Q: What does r2SCAN+rVV10 give for the (10-14) PrTe2Tl surface in R-3m (terminated by Te over TlPr)?
A: The outward relaxation of surface Te atoms relative to the slab center is 0.01 Å.

Task: estimate the r2SCAN with HSE06 band edges result for interstitial O in In6WO12 in R-3.
Answer: number of unpaired electrons in the +3 charge state 1, number of unpaired electrons in the +2 charge state 0.00, number of unpaired electrons in the +1 charge state 1, number of unpaired electrons in the 0 charge state 0.00 and number of unpaired electrons in the -2 charge state 0.00

Q: What does r2SCAN+rVV10 with HSE06 band edges give for Sm on Y's site in Y3Au3Bi4 in I-43d (in the growth that favours it most)?
A: The E_form at the VBM (q = 0) is 0.06 eV.

Task: estimate the DFT (r2SCAN) result for the (110) C4Cr4Y surface in I4/m (terminated by C over Cr).
Answer: work function φ 5.0 eV

Q: What does DFT (r2SCAN) give for the (10-11) Pt4Zr3 surface in R-3 (terminated by a half layer of Zr2Pt over Pt)?
A: The outward relaxation of surface Pt atoms relative to the slab center is -0.02 Å.

Task: estimate the hybrid DFT (HSE06) result for nitrogen on the tellurium site in antifluorite K2Te.
Answer: ε(2+/0) − E_v 0.99 eV and E_c − ε(2+/0) 2.00 eV

Task: estimate the DFT (r2SCAN) result for the (100) surface of Ti9Se2 in Pbam (ending in half a plane of Ti over half a plane of Ti, half a plane of Ti, half a plane of Ti and Se).
Answer: on-site magnetic moment μ of the outermost Ti atoms 1.39 μB

Task: estimate the r2SCAN+rVV10 result for Bi4MgNi2 in Cmcm.
Answer: mean atomic volume 24 A^3/atom

Task: estimate the DFT (r2SCAN) result for the (001) SiTi surface in Cmcm (terminated by SiTi over SiTi).
Answer: mean in-plane tensile surface stress 2.1 N/m

Q: What does r2SCAN+rVV10 give for the (20-1) surface of Ag2In2SeS3 in C2 (ending in Ag over S, from the bulk band edges)?
A: The CBM depth below vacuum is 5.1 eV.

Q: What does hybrid DFT (HSE06) give for niobium on the hafnium site in tetragonal perovskite HfO3Sr (remark: The perfect crystal gains by a distortion that a defect or a carrier set off in another calculation, so it is probably unstable at 0 K, and these numbers are for the undistorted form)?
A: The ε(1+/0) − E_v is 4.13 eV, the E_c − ε(1+/0) is 1.59 eV, the ε(0/1-) − E_v is 4.70 eV, the E_c − ε(0/1-) is 1.02 eV, the ε(1-/2-) − E_v is 5.37 eV and the E_c − ε(1-/2-) is 0.36 eV.

Task: estimate the hybrid DFT (HSE06) result for CH4LiO3P in P21/c.
Answer: calculated single-layer band gap 7.00 eV